Computed values

Within r²SCAN, BiFr3F8 (P63mc, hexagonal) is found to have an average Bader volume of Fr of 39.8 Å3, an average Bader volume of Bi of 11.6 Å3 and an average Bader volume of F of 16.7 Å3.

Within r2SCAN+rVV10, KLuBeSe3 (Cmcm) is found to have a Lu quadrupolar coupling magnitude of 778 MHz, a highest zero-field quadrupole resonance frequency of the Lu nuclei of 166 MHz, an electric field gradient Vzz at Be of -0.34 ×10²¹ V/m², a η of the EFG at Be of 0.57, a Be quadrupolar coupling magnitude of 0.433 MHz and a highest zero-field quadrupole resonance frequency of the Be nuclei of 0.228 MHz.

V5S4 (I4/m) was studied in r²SCAN, where its average V Bader charge equals 1.00 e and its average S Bader charge equals -1.25 e.

LuCsF4 (Cmcm, orthorhombic) was studied in r2SCAN+SOC, where its valence-band spin-splitting energy equals 0.00 meV, its linear-in-k valence-band spin-splitting parameter equals 0.00 eV Å, its spin splitting of the conduction band equals 0.00 meV and its conduction-band spin-splitting coefficient α equals 0.00 eV Å.

Within r2SCAN+U, WO5P (P212121, orthorhombic) is found to have an energy separation between the spin-up and spin-down valence band maxima of 2.03 eV and an onset of opposite-spin states above the bottom of the conduction band of 0.63 eV.

C12H11ClN4O (P-1, triclinic) was studied in r2SCAN+rVV10 shifted to the HSE06 gap, where its photon energy at which the direct absorption coefficient reaches 1 μm⁻¹ equals 3.93 eV, its calculated E_onset − Eg equals 0.09 eV, its photon energy at which the direct absorption coefficient reaches 10 μm⁻¹ equals 4.09 eV, its direct optical absorption coefficient α at λ = 589 nm equals 0.00 per μm and its maximum theoretical PV efficiency for a 0.5-micrometer-thick absorber (direct absorption only) equals 0.1 %.

Sn2Ir2Ce (P4/nmm, tetragonal) was studied in r²SCAN, where its elastic shear modulus equals 35.7 GPa, its Young's modulus equals 98.5 GPa, its ν equals 0.38, its calculated density equals 11.7 g/cm^3, its bulk modulus −V(∂P/∂V) equals 134 GPa and its elastic anisotropy (universal index) equals 0.17.

C28H26Cl6N4Pt (P-1, triclinic) was studied in r2SCAN+rVV10, where its mean atomic volume equals 11.0 Å^3/atom.

Within r²SCAN, PtCa2 (P-62m, hexagonal) is found to have a ΔEf of -0.80 eV/atom.

Sr5Np5O18 (P-1) was studied in r2SCAN+U, where its minimum Np–O interatomic distance equals 1.97 Å and its minimum Sr–O interatomic distance equals 2.42 Å.

Within r²SCAN, Ba2ZnIn3Al4 (P-4m2) is found to have a ΔEf of -0.34 eV/atom.

SrVB2O6 (P-1, triclinic) was studied in r2SCAN+U, where its Neel temperature equals 5.3 K, its mean-field estimate of the ordering temperature equals 9.4 K, its θCW equals -1.8 K, its magnon bandwidth equals 6.8 meV, its fastest spin-wave speed equals 2.5 km s⁻¹ and its lowest magnon velocity equals 0.67 km s⁻¹.

Within r2SCAN+rVV10, Cs3Bi2I3Cl6 (P-3m1) is found to have an average Cs Bader charge of 0.88 e, an average Bi Bader charge of 1.54 e, an average I Bader charge of -0.62 e and an average Cl Bader charge of -0.65 e.

IrSr2Si3 (Fmmm, orthorhombic) was studied in r²SCAN, where its CIE 1976 lightness equals 70, its a* value equals 12, its CIE 1976 b* coordinate equals 6 and its C* (CIELAB color) equals 13.

Within r²SCAN, ScWRh6 (P4/mmm) is found to have an imaginary part of the interband dielectric function at 0.5 eV of 49, an imaginary part of the interband dielectric function at 0.75 eV of 47, an imaginary part of the interband dielectric function at 1 eV of 46, an imaginary part of the interband dielectric function at 1.25 eV of 44, an imaginary part of the interband dielectric function at 1.5 eV of 49 and an imaginary part of the interband dielectric function at 2 eV of 45.

Ti2HfSi2 (P4/mbm, tetragonal) was studied in r²SCAN, where its electric field gradient Vzz at Hf equals -2.92 ×10²¹ V/m², its η of the EFG at Hf equals 0.00, its Hf quadrupolar coupling magnitude equals 238 MHz, its highest zero-field quadrupole resonance frequency of the Hf nuclei equals 51.1 MHz, its electric field gradient Vzz at Ti equals 0.60 ×10²¹ V/m² and its η of the EFG at Ti equals 0.38.